Calculated properties

We ran PET-OMat-S (machine-learned potential) on Ag$_2$HgGeS$_2$Te$_2$ (Ama2, No. 40) and found that its average volume per atom is 28.4 Å^3/atom.